DFT results

r2SCAN gives the (100) face of C40 Si39 Ti1 in Pm, No. 6 a surface energy of 3.44 J/m2. phonons alone in PBEsol, with the spins held in order, at 300 K predicts that Fe8Co7Ni in R3m has a phonon-limited mean free path of electrons at 300 K of 51.0 nm and a phonon-limited resistivity at 300 K of 3.03 μΩ cm. Boltzmann equation in PET-MAD, on a structure that the potential relaxed and DFT didn't predicts that Ba2 Bi2 Ca1 in Pnma, No. 62 (temperature: 300) has a share of the lattice thermal conductivity that is tunnelling between modes at 300 K by the Boltzmann equation in a learned potential of 22.00 %, a share of the heat-carrying phonons' scattering that is by four-phonon collisions at 300 K by the Boltzmann equation in a learned potential of 12.0 %, a free path beyond which half of the heat is carried at 300 K by the Boltzmann equation in a learned potential of 10.1 nm, a lattice thermal conductivity along a at 300 K by the Boltzmann equation in a learned potential of 0.38 W/(m K), a lattice thermal conductivity along b at 300 K by the Boltzmann equation in a learned potential of 0.62 W/(m K) and a lattice thermal conductivity along c at 300 K by the Boltzmann equation in a learned potential of 0.47 W/(m K). phonons at Γ and the response to a field (r2SCAN) gives Li1 O4 Pb1 Tl1 in Imma, No. 74 a static permittivity, as AMSET was given it of 12.0 and a polar phonon's effective energy of 57 meV. r2SCAN gives H2 N6 Zr7 in P63/mmc, No. 194 a shear modulus of 146 GPa and a Young's modulus of 363 GPa. r2SCAN gives Al3 Ga3 O8 in Cm, No. 8 a volume of 12.0 Å³/atom. PBEsol predicts that Ca1 Co2 Ru4 Sb7 Ta3 Ti1 V2 in R3m, No. 160 has a shear modulus of 58 GPa and a Young's modulus of 151 GPa. r2SCAN+U+rVV10, without spin-orbit coupling, at 300 K gives Be2Ni3O8 in R-3m a density-of-states mass of the electrons of 2.43 mₑ and a density-of-states mass of the holes of 19.97 mₑ. Boltzmann equation in r2SCAN predicts that TaCu3Po4 in P-43m (temperature: 300) has a mean lattice thermal conductivity at 300 K by the Boltzmann equation in r2SCAN of 3.07 W/(m K), a lattice thermal conductivity in its worst direction at 300 K by the Boltzmann equation in r2SCAN of 3.07 W/(m K), a ratio of the best direction's lattice thermal conductivity to the worst's at 300 K by the Boltzmann equation in r2SCAN of 1.00, a mean width of the phonons, as a share of their frequency, at 300 K by the Boltzmann equation in r2SCAN of 1.15 % and a share of the lattice thermal conductivity that is tunnelling between modes at 300 K by the Boltzmann equation in r2SCAN of 1.34 %. r2SCAN gives Al3 O6 Y1 in C2/c, No. 15 a net magnetic moment of 0.00 μB/atom. r2SCAN+rVV10 predicts that rock-salt CaTe has a net magnetic moment of 0.00 μB/atom. r2SCAN gives Ge1 Ti1 Zn1 in Cmcm, No. 63 a theoretical band gap of 0.00 eV. HSE06+D3 gives ICl3 in Pnma a theoretical band gap of 2.62 eV. AMSET without the carriers' screening of phonons (r2SCAN's bands fitted to HSE06's, with spin-orbit coupling) predicts that Br1 I1 Na4 Sb2 Sn2 in R3m, No. 160 (temperature: 600, bands: hse06, carriers: electrons, doping: 19) has a Seebeck coefficient with 10¹⁹ electrons per cm³ at 600 K by AMSET of -392 μV/K, a peak power factor with electrons at 600 K by AMSET of 25.7 μW/(cm K²), a peak power factor with electrons at 600 K by AMSET along the best axis of 38.2 μW/(cm K²), a ratio of the best axis's peak power factor with electrons at 600 K by AMSET to the worst axis's at that doping of 26.5 and a peak figure of merit with electrons at 600 K for an assumed lattice of 0.84. r2SCAN gives C2 Hf1 Ta1 in I41/amd, No. 141 a bulk modulus of 293 GPa. r2SCAN gives Hf1 N3 Tm2 in Immm, No. 71 a least plasma energy over polarisations of 5.42 eV, a ratio of the second-greatest to the greatest of the three principal plasma energies of 0.97, a share of sunlight that a flat surface absorbs of 37 %, a transmittance of daylight through a film 200 nm thick of 23 %, a plasmonic quality −ε1/ε2 at 555 nm of 0.00 and a reflectance at 555 nm of 8 %.